Computed values

r2SCAN+rVV10 gives P-4m2 AlGaAs2(001) [zincblende (100)] on I-42d ZnSnSb2(100) a work of separation per unit area of 0.62 J m⁻², a closest atomic contact across the interface of 2.38 Å and an interface dipole Δ of -0.20 eV.